[DFT-r2SCAN] TaRh₃ in #166, (0001)-oriented surface, 17.7 Å thick: electron work function = 4.91 eV